Simulation summary

Task: estimate the r²SCAN result for the Mg-Ag-Ga compound Mg4Ag5Ga2 (P2/m).
Answer: spectral position of the reflectivity minimum 720 nm and dip reflectance 74 %

Task: estimate the r²SCAN result for the Nb-Pd-Al compound NbPdAl2 (P4/mmm).
Answer: spectral position of the reflectivity minimum 520 nm and dip reflectance 48 %

Task: estimate the r²SCAN result for nickel platinum silicide (Ni2PtSi4) (R-3m).
Answer: spectral position of the reflectivity minimum 490 nm and dip reflectance 40 %

Q: What does r²SCAN give for Ca2IrSi2 (P4/mbm)?
A: The spectral position of the reflectivity minimum is 640 nm and the dip reflectance is 38 %.

Task: estimate the r²SCAN result for the Sc-Ru-Pb compound Sc5Ru4Pb (P4/mmm).
Answer: spectral position of the reflectivity minimum 440 nm and dip reflectance 42 %

Task: estimate the r²SCAN result for La4NS3 (I4/mmm).
Answer: spectral position of the reflectivity minimum 560 nm and dip reflectance 7 %

Q: What does r²SCAN give for the Zr-Ag-Zn compound ZrAg2Zn3 (P4/mmm)?
A: The spectral position of the reflectivity minimum is 440 nm and the dip reflectance is 41 %.

Task: estimate the r²SCAN result for La3Mg4Ge4 (Immm).
Answer: spectral position of the reflectivity minimum 630 nm and dip reflectance 42 %

Task: estimate the r²SCAN result for Th2ZrB6C3 (P6/mmm).
Answer: spectral position of the reflectivity minimum 460 nm and dip reflectance 35 %

Task: estimate the r²SCAN result for the Mg-Pd-In-Ga compound Mg4Pd2InGa (P-6m2).
Answer: spectral position of the reflectivity minimum 460 nm and dip reflectance 51 %

Q: What does r²SCAN give for Zr3GeAs2 (Immm)?
A: The spectral position of the reflectivity minimum is 720 nm and the dip reflectance is 39 %.

Q: What does r²SCAN give for the Ta-Rh-Zn compound TaRhZn (P63/mmc)?
A: The spectral position of the reflectivity minimum is 630 nm and the dip reflectance is 56 %.

Task: estimate the r²SCAN result for Hf4SiC2As (P-6m2).
Answer: spectral position of the reflectivity minimum 410 nm and dip reflectance 41 %

Q: What does r2SCAN+rVV10 give for La4PtSe2S (P2/m)?
A: The spectral position of the reflectivity minimum is 550 nm and the dip reflectance is 14 %.

Task: estimate the r²SCAN result for SrPdAl3 (Cmcm).
Answer: spectral position of the reflectivity minimum 400 nm and dip reflectance 45 %

Q: What does r²SCAN give for Heusler Pd2ZrAl (Fm-3m)?
A: The spectral position of the reflectivity minimum is 400 nm and the dip reflectance is 33 %.